r2SCAN+rVV10 predicts that a single Ru adatom on Mo(110) with Au in a quarter of its top layer (remark: the added element's arrangement is assumed) has a distance to the nearest Mo atom (at its lowest site) of 2.38 Å, a height above the clean surface's outermost atom (at its lowest site) of 1.37 Å, a Bader charge (at its lowest site) of -0.47 e and a magnitude of its Hirshfeld spin moment (at its lowest site) of 0.00 μB.